Calculated properties

r2SCAN-L gives ordered Ge0.3Si0.7 in R3m an atomic volume of 20.8 Å3/atom. GGA-PBEsol predicts that AlB2N3 in I-4m2 (+1% biaxial strain in the (001) plane) has an atomic volume of 7.4 Å3/atom. Stillinger-Weber (force field) gives Cd8S6SeTe in R3m (+1% uniaxial strain along [0001]) an atomic volume of 26.3 Å3/atom. r2SCAN+D3(BJ)-ATM gives Zn4W2TiSc5 in I4mm an atomic volume of 17.8 Å3/atom.